Simulation summary

* antiperovskite Co$_3$InN: r2SCAN interband imaginary permittivity ε″ at 3 eV 10, interband imaginary permittivity ε″ at 5 eV 17
* LaIrCuZn (space group R3m, rhombohedral): r2SCAN volume-specific absorption cross-section σ$_{abs}$/V of a small sphere in H₂O (400–700 nm) 15 μm²/μm³, volume-specific absorption cross-section σ$_{abs}$/V of a small sphere in H₂O (700–1350 nm) 5.6 μm²/μm³
* TiTaGeC (space group P-6m2, hexagonal): r2SCAN real permittivity ε′ at 633 nm 0.80, ε″(633 nm) 16
* C$_{26}$H$_{36}$N$_2$O$_4$ (space group P-1, triclinic): r2SCAN+rVV10 formation energy -0.2 eV/atom
* Sr$_3$Au$_8$Bi (space group R3m, rhombohedral): r2SCAN plasma frequency ω$_p$ 2.84 eV, v$_F$,rms 4.72 ×10⁵ m/s, ρ$_{0λ}$ product 30.9 ×10⁻¹⁶ Ω m², lowest Drude plasma frequency 1.75 eV, largest principal plasma frequency 3.25 eV, resistivity–mean free path product along the best axis 24.1 ×10⁻¹⁶ Ω m²
* C8H12Cl2N2O2 (space group P-1): r2SCAN+rVV10 formation energy -0.3 eV/atom
* SbH$_4$PO$_4$F$_6$ (space group C2/c, monoclinic): r2SCAN+rVV10 Bader volume averaged over Sb sites 8.1 Å3, Bader volume averaged over H sites 1.5 Å3, Bader volume averaged over P sites 2.8 Å3, Bader volume averaged over O sites 17.0 Å3, Bader volume averaged over F sites 15.3 Å3
* Pr(SO$_4$)Cl (space group P2$_1$/c, monoclinic): r2SCAN valence-band separation E$_{v1}$ − E$_{v2}$ 0.00 eV
* TiPtGa$_2$ (space group P4/mmm, tetragonal): r2SCAN ρλ product along the least favorable axis 12.1 ×10⁻¹⁶ Ω m²
* MnFeAl (space group I4mm, tetragonal): r2SCAN volume-specific absorption cross-section σ$_{abs}$/V of a small sphere in H₂O (400–700 nm) 19 μm²/μm³, volume-specific absorption cross-section σ$_{abs}$/V of a small sphere in H₂O (700–1350 nm) 7.3 μm²/μm³
* AgZn$_4$Ga$_5$ (space group C2/m, monoclinic): r2SCAN volume-specific absorption cross-section σ$_{abs}$/V of a small sphere in H₂O (400–700 nm) 5.5 μm²/μm³, volume-specific absorption cross-section σ$_{abs}$/V of a small sphere in H₂O (700–1350 nm) 1.7 μm²/μm³
* AcC$_2$ (space group I4/mmm, tetragonal): r2SCAN V$_{zz}$ at the Ac nucleus -31.8 ×10²¹ V/m², η$_Q$(Ac) 0.00, V$_{zz}$ at the C nucleus -6.15 ×10²¹ V/m², η$_Q$(C) 0.00